Simulation summary

Compound, Symmetry, Method, Result
Sc4HfSb5, Immm, r2SCAN+rVV10, occupied Sb 5p band center relative to the Fermi level -3.00 eV
cubic perovskite potassium vanadium trifluoride, -, r2SCAN+U, K 3p PDOS per atom integrated over occupied states 6.0; occupied K 3p band centre relative to the VBM -14.51 eV; V 3d PDOS per atom integrated over occupied states 3.4; occupied V 3d band centre relative to the VBM -0.84 eV; F 2p PDOS per atom integrated over occupied states 5.7; occupied F 2p band centre relative to the VBM -6.25 eV